{"compound": "gas-phase ion-pair formation e⁻ + Hf(OMe)3(OSiMe3) → Hf(OMe)2(OSiMe3)⁺ (rearranged) + OCH3⁻ + e⁻", "method": "PBE0-D3(BJ)//ωB97X-D3(BJ)", "remark": "not checked against measurements", "Eth (thermochemical, 0 K) [eV]": 9.13}
{"compound": "gas-phase ion-pair formation e⁻ + GeCl3(SMe) → GeCl2(SMe)⁺ + Cl⁻ + e⁻", "method": "CCSD(T)//ωB97X-D3(BJ)", "remark": "not checked against measurements", "Eth (thermochemical, 0 K) [eV]": 7.91}
{"compound": "gas-phase dissociative ionization e⁻ + GaMe2(iPr-amd) → GaMe(iPr-amd) + CH3⁺ + 2 e⁻", "system": "iPr-amd: N,N'-diisopropylacetamidinato", "method": "r²SCAN-D4//ωB97X-D3(BJ)", "remark": "not checked against measurements", "Eth (thermochemical, 0 K) [eV]": 13.22}
{"compound": "gas-phase ion-pair formation e⁻ + FeCp(SiH3)(CO)2 → Fe(SiH3)(CO)2⁺ (rearranged) + Cp⁻ + e⁻", "method": "ωB97M-V//ωB97X-D3(BJ)", "remark": "not checked against measurements; the double hybrid and the other functionals disagree; spin-contaminated", "Eth (thermochemical, 0 K) [eV]": 9.46}
{"compound": "gas-phase ion-pair formation e⁻ + YCl3(PMe3) → YCl3⁻ + PMe3⁺ + e⁻", "method": "B2GP-PLYP-D3(BJ)//ωB97X-D3(BJ)", "remark": "not checked against measurements", "Eth (thermochemical, 0 K) [eV]": 7.78}
{"compound": "gas-phase dissociative ionization e⁻ + MgCl(NEtMe) → Mg(NEtMe) + Cl⁺ + 2 e⁻", "method": "PBE0-D3(BJ)//ωB97X-D3(BJ)", "remark": "not checked against measurements", "Eth (thermochemical, 0 K) [eV]": 17.72}
{"compound": "gas-phase dissociative electron attachment e⁻ + SbMe2(OiPr) → SbMe(OiPr)⁻ + CH3", "method": "ωB97M-V//ωB97X-D3(BJ)", "remark": "not checked against measurements", "Eth (thermochemical, 0 K) [eV]": 1.49}
{"compound": "gas-phase dissociative ionization e⁻ + Cu(nacnac)(C2H4) → Cu(nacnac) + C2H4⁺ + 2 e⁻", "system": "nacnac: N,N'-dimethyl-2,4-pentanediiminato", "method": "PBE0-D3(BJ)//ωB97X-D3(BJ)", "remark": "not checked against measurements", "Eth (thermochemical, 0 K) [eV]": 11.63}
{"compound": "the gas-phase dissociative ionization e⁻ + Fe(CO)4(PF3) → Fe(CO)4 + PF3⁺ + 2 e⁻", "method": "ωB97M-V//ωB97X-D3(BJ)", "remark": "not checked against measurements; the double hybrid and the other functionals disagree; a ground state's spin is unsure", "Eth (thermochemical, 0 K) [eV]": 12.81}
{"compound": "gas-phase dissociative electron attachment e⁻ + Pt(MeCp)HMe2 → Pt(MeCp)Me2 + H⁻", "method": "PBE0-D3(BJ)//ωB97X-D3(BJ)", "remark": "not checked against measurements", "Eth (thermochemical, 0 K) [eV]": 2.18}
{"compound": "gas-phase dissociative electron attachment e⁻ + Mg(iPr)2 → Mg(iPr)⁻ + iPr", "method": "B2GP-PLYP-D3(BJ)//ωB97X-D3(BJ)", "remark": "not checked against measurements", "Eth (thermochemical, 0 K) [eV]": 1.18}
{"compound": "gas-phase ion-pair formation e⁻ + Mo(C2Me2)(CO)5 → Mo(CO)5⁻ + MeC≡CMe⁺ + e⁻", "system": "C2Me2: 2-butyne", "method": "ωB97M-V//ωB97X-D3(BJ)", "remark": "not checked against measurements", "Eth (thermochemical, 0 K) [eV]": 8.54}
{"compound": "gas-phase dissociative ionization e⁻ + Ta(NEt)Cl3 → Ta(NEt)Cl2 + Cl⁺ + 2 e⁻", "method": "CCSD(T)//ωB97X-D3(BJ)", "remark": "not checked against measurements", "Eth (thermochemical, 0 K) [eV]": 17.77}
{"compound": "gas-phase dissociative electron attachment e⁻ + As(NH2)(OtBu)2 → As(OtBu)2⁻ + NH2", "method": "B2GP-PLYP-D3(BJ)//ωB97X-D3(BJ)", "remark": "not checked against measurements", "Eth (thermochemical, 0 K) [eV]": 2.09}
{"compound": "gas-phase dissociative electron attachment e⁻ + PMe2(OiPr) → PMe2⁻ + OiPr", "method": "PBE0-D3(BJ)//ωB97X-D3(BJ)", "remark": "not checked against measurements", "Eth (thermochemical, 0 K) [eV]": 2.99}
{"compound": "gas-phase dissociative ionization e⁻ + ZrCl4(NCMe) → ZrCl3(NCMe)⁺ + Cl + 2 e⁻", "system": "NCMe: acetonitrile", "method": "CCSD(T)//ωB97X-D3(BJ)", "remark": "not checked against measurements", "Eth (thermochemical, 0 K) [eV]": 10.59}
{"compound": "gas-phase ion-pair formation e⁻ + GaCl2(iPr-amd) → GaCl2⁻ + iPr-amd⁺ (rearranged) + e⁻", "system": "iPr-amd: N,N'-diisopropylacetamidinato", "method": "B2GP-PLYP-D3(BJ)//ωB97X-D3(BJ)", "remark": "not checked against measurements", "Eth (thermochemical, 0 K) [eV]": 6.87}
{"compound": "gas-phase ion-pair formation e⁻ + YEt2(NH2) → YEt(NH2)⁺ (rearranged) + C2H5⁻ + e⁻", "method": "PBE0-D3(BJ)//ωB97X-D3(BJ)", "remark": "not checked against measurements", "Eth (thermochemical, 0 K) [eV]": 8.22}
{"compound": "gas-phase dissociative electron attachment e⁻ + Mn(MeCp)(CO) → Mn(CO) + MeCp⁻", "method": "CCSD(T)//ωB97X-D3(BJ)", "remark": "not checked against measurements; spin-contaminated; a ligand is only loosely held, with no true bond", "Eth (thermochemical, 0 K) [eV]": 1.27}
{"compound": "gas-phase dissociative ionization e⁻ + SiH(NMe2)3 → SiH(NMe2)2 + NMe2⁺ (rearranged) + 2 e⁻", "method": "PBE0-D3(BJ)//ωB97X-D3(BJ)", "remark": "not checked against measurements", "Eth (thermochemical, 0 K) [eV]": 9.79}
{"compound": "gas-phase dissociative ionization e⁻ + TePhCl → TePh + Cl⁺ + 2 e⁻", "method": "B2GP-PLYP-D3(BJ)//ωB97X-D3(BJ)", "remark": "not checked against measurements", "Eth (thermochemical, 0 K) [eV]": 15.43}
{"compound": "gas-phase ion-pair formation e⁻ + In(NH2)(NHtBu)2 → In(NHtBu)2⁺ + NH2⁻ + e⁻", "method": "r²SCAN-D4//ωB97X-D3(BJ)", "remark": "not checked against measurements", "Eth (thermochemical, 0 K) [eV]": 8.20}
{"compound": "gas-phase dissociative ionization e⁻ + AuMe(PMe3) → AuMe + PMe3⁺ + 2 e⁻", "method": "CCSD(T)//ωB97X-D3(BJ)", "remark": "not checked against measurements", "Eth (thermochemical, 0 K) [eV]": 9.82}
{"compound": "gas-phase dissociative electron attachment e⁻ + MnCp(CO)2(NH3) → MnCp(CO)2⁻ + NH3", "method": "PBE0-D3(BJ)//ωB97X-D3(BJ)", "remark": "not checked against measurements; the double hybrid and the other functionals disagree", "Eth (thermochemical, 0 K) [eV]": -0.40}
{"compound": "gas-phase ion-pair formation e⁻ + LaCl2(NEt2) → LaCl(NEt2)⁺ (rearranged) + Cl⁻ + e⁻", "method": "ωB97M-V//ωB97X-D3(BJ)", "remark": "not checked against measurements", "Eth (thermochemical, 0 K) [eV]": 6.77}
{"compound": "gas-phase ion-pair formation e⁻ + CrCp(NH2) → Cr(NH2)⁺ + Cp⁻ + e⁻", "method": "PBE0-D3(BJ)//ωB97X-D3(BJ)", "remark": "not checked against measurements", "Eth (thermochemical, 0 K) [eV]": 8.62}
{"compound": "the gas-phase ion-pair formation e⁻ + LaCl2(OEt) → LaCl2⁺ + OEt⁻ + e⁻", "method": "CCSD(T)//ωB97X-D3(BJ)", "remark": "not checked against measurements", "Eth (thermochemical, 0 K) [eV]": 9.37}
{"compound": "gas-phase dissociative ionization e⁻ + SnCl3(SMe) → SnCl3⁺ + SMe + 2 e⁻", "method": "CCSD(T)//ωB97X-D3(BJ)", "remark": "not checked against measurements", "Eth (thermochemical, 0 K) [eV]": 11.46}
{"compound": "dissociative attachment of an electron to the isolated 1:1 tetrahydrofuran adduct of TiCl₄ to give the TiCl₄⁻ anion and free THF", "system": "thf: tetrahydrofuran", "method": "r²SCAN-D4//ωB97X-D3(BJ)", "remark": "not checked against measurements", "Eth (thermochemical, 0 K) [eV]": -1.87}
{"compound": "gas-phase dissociative ionization e⁻ + Cr(CO)5(SMe2) → Cr(CO)4(SMe2) + CO⁺ + 2 e⁻", "method": "r²SCAN-D4//ωB97X-D3(BJ)", "remark": "not checked against measurements", "Eth (thermochemical, 0 K) [eV]": 15.56}
{"compound": "the gas-phase dissociative ionization e⁻ + LaEt3 → LaEt2 + C2H5⁺ + 2 e⁻", "method": "CCSD(T)//ωB97X-D3(BJ)", "remark": "not checked against measurements", "Eth (thermochemical, 0 K) [eV]": 10.78}
{"compound": "dissociative electron attachment to gas-phase ZrCl₃(O₂CH) producing ZrCl₃⁻ and O₂CH", "method": "CCSD(T)//ωB97X-D3(BJ)", "remark": "not checked against measurements; a ground state's spin is unsure", "Eth (thermochemical, 0 K) [eV]": 4.00}